Computed values

## amorphous form of InGaZnO4, Zn atom (neighbours O at 1.98, 1.98, 2.02 and 2.05 Å; nearest metal Ga at 2.98 Å; 2.67 Å from the defect) at an O vacancy (charge +2; the missing O was bonded to 1 In, 1 Ga and 1 Zn; nearest metals Ga at 2.3 Å, In at 2.5 Å, Zn at 2.7 Å, Ga at 2.7 Å and Ga at 3.2 Å)
DFT (r2SCAN) results
remark: not checked against measurements; a learned potential made the glass; without the cell's charged background, about 0.2 eV higher per unit of positive charge; with the core hole its sign may differ
Zn 1s binding energy shift in the initial-state approximation, relative to the Zn mean in the pristine film: 0.79 eV
Zn 1s binding energy shift in the initial-state approximation, relative to the same atom without the defect: 0.76 eV